DFT results

Formula & Space group & Method & Result & lab value \\
\hline
PbIBr (lead bromide iodide) & Pnma, no. 62 & r²SCAN+rVV10 & D$_{calc}$ 6.81 g cm⁻³; energy above the convex hull of competing phases -2 meV per atom; crystal binding energy relative to isolated atoms 2.91 eV atom⁻¹ & - \\
antiperovskite Sc$_3$AlC & - & r²SCAN & D$_{calc}$ 3.16 g cm⁻³; energy above the convex hull of competing phases -144 meV per atom; DOS(E$_F$) 0.09 per eV per atom & - \\
HfHg & P4/mmm & PBEsol & D$_{calc}$ 15.69 g cm⁻³; DOS(E$_F$) 0.91 per eV per atom & - \\
Rb$_3$Mg$_2$H$_7$ & I4/mmm, no. 139 & r²SCAN+rVV10 & D$_{calc}$ 2.78 g cm⁻³; energy above the convex hull of competing phases 2 meV per atom; crystal binding energy relative to isolated atoms 2.23 eV atom⁻¹ & - \\
NaAgSc$_2$S$_4$ & C2/m, no. 12 & r²SCAN & D$_{calc}$ 3.67 g cm⁻³ & - \\
BaCO$_3$ (barium carbonate) & R3m, no. 160 & r²SCAN & D$_{calc}$ 4.38 g cm⁻³; energy above the convex hull of competing phases 21 meV per atom; crystal binding energy relative to isolated atoms 6.06 eV atom⁻¹ & BaCO3 (Pnma): density = 4.3 g/cm³ (288 K) \\
CaF$_2$ (calcium fluoride) & Fm$\bar{3}$m, no. 225 & r²SCAN & D$_{calc}$ 3.22 g cm⁻³; crystal binding energy relative to isolated atoms 5.53 eV atom⁻¹ & density = 3.179 g/cm³ (single crystal, 298 K), cohesive energy = 5.35 eV per atom \\
Hf$_3$Zr$_3$NiTe$_2$ & P$\bar{6}$2m, no. 189 & r²SCAN & D$_{calc}$ 9.95 g cm⁻³; energy above the convex hull of competing phases -35 meV per atom; crystal binding energy relative to isolated atoms 5.67 eV atom⁻¹; DOS(E$_F$) 0.44 per eV per atom & - \\